r²SCAN ΔSCF gives N in an interstitial position in monoclinic zirconia (charge -1, on the O site with 3 Zr at 2.05 to 2.16 Å, atom: Zr with 1 N at 2.11 Å and 7 O at 2.12 to 2.32 Å, 2.1 Å from the defect) (remark: such values missed their lab check, which had only other elements) a Zr 3d binding energy shift with respect to the pristine bulk of -0.55 eV, a Zr 3d BE shift due to initial-state effects, relative to the perfect lattice of -0.39 eV and a final-state relaxation contribution to the Zr 3d BE shift from the perfect-lattice value of -0.16 eV.